kurgantaite SrCaB5O9Cl·H2O; r²SCAN; B0 85 GPa
AuPtBa2N (P4/mmm); r2SCAN+rVV10; wavelength of the reflectance dip 420 nm; minimum reflectance of the dip 22 %
GaIrSc2 (P4/mmm); r²SCAN; g(EF) 0.40 per eV per atom
Sc4GeTeSe2 (P2/m); r²SCAN; number of electrons in occupied 3d states per Sc atom 1.9; occupied Sc 3d band center relative to the Fermi level -2.92 eV; number of electrons in occupied 4s states per Ge atom 1.5; occupied Ge 4s band center relative to the Fermi level -8.82 eV; number of electrons in occupied 4p states per Ge atom 3.4; occupied Ge 4p band center relative to the Fermi level -2.26 eV